Simulation summary

At the hybrid DFT (HSE06) level, WRu in No. 221 shows a density of states within about 0.2 eV of the Fermi level of 0.786 states/eV per atom, a spin polarisation near the Fermi level of 38.29 % and a largest spin moment on one atom of 0.876 μB.
According to hybrid DFT (HSE06), antiperovskite Ti3AlC (ε_[110] = +1.5%, uniaxial) has a density of states within about 0.2 eV of the Fermi level of 0.437 states/eV per atom, an energy relative to the unstrained cell of 2.584 meV/atom and a uniaxial stress, positive in tension of 3.839 GPa.
At the hybrid DFT (HSE06) level, Ti2Se in No. 194 (fixed Zr2Se cell) shows a density of states within about 0.2 eV of the Fermi level of 0.636 states/eV per atom.
According to DFT-PBEsol, CaPd2Sn in R-3m (+4.5% uniaxial strain along [1-100], other dimensions held) has a density of states within about 0.2 eV of the Fermi level of 0.501 states/eV per atom, a mean Fermi velocity of 6.952 10⁵ m/s, an energy relative to the unstrained cell of 18.60 meV/atom and a uniaxial stress, positive in tension of 6.265 GPa.
According to MGGAC, AuCu2SbS4 in No. 121 (ε_[001] = +2%, uniaxial) has a density of states within about 0.2 eV of the Fermi level of 0.046 states/eV per atom.
At the rMS-RPBEl level, Y3Au2Ga in No. 123 (ε_[100] = -0.75%, uniaxial) shows a density of states within about 0.2 eV of the Fermi level of 0.551 states/eV per atom, an energy relative to the unstrained cell of 0.187 meV/atom and a uniaxial stress, positive in tension of -0.548 GPa.
At the HSEsol+SOC level, TaRuSi in No. 63 (fixed TaCoSi cell) shows a density of states within about 0.2 eV of the Fermi level of 0.615 states/eV per atom.
According to hybrid DFT (HSE06), NiCdGa in Amm2 (remark: doubtful: the k-mesh, or the interpolation on it, may be too coarse) has a density of states within about 0.2 eV of the Fermi level of 0.318 states/eV per atom.